Formula & Space group & Method & Remark & Mixing enthalpy with respect to Pm-3m Ca$_{3}$NBi and Pm-3m Sr$_{3}$NBi [meV/atom] \\
\hline
Sr$_{5}$CaN$_{2}$Bi$_{2}$ & I4/mmm, No. 139 & LDA (VWN) & doubtful: it includes the strain energy of another functional's geometry & 8.225 \\